{"compound": "tetragonal La2Pt2Ag", "space_group": "P4/mbm", "method": "r2SCAN", "Im ε_inter at ħω = 3 eV": 13, "Im ε_inter at ħω = 5 eV": 8.3}